With DFT (PBEsol), we obtain for Al5As3Sb2 (R3m) a transverse speed of sound in a polycrystal of 2.940 km/s and an elastic Debye temperature of 331.8 K. With DFT (PBEsol), we obtain for Cs3K3BrCl2I3 (Cm, No. 8) a transverse speed of sound in a polycrystal of 1.340 km/s and an elastic Debye temperature of 127.4 K. Calculations on Ba2BiSbO2Te3 (Cm, No. 8) with DFT (PBEsol) yield a transverse speed of sound in a polycrystal of 1.773 km/s and an elastic Debye temperature of 191.2 K. With Stillinger-Weber (force field), we obtain for Hg2Zn4TeSSe4 (C2, No. 5) a transverse speed of sound in a polycrystal of 2.009 km/s and an elastic Debye temperature of 229.6 K.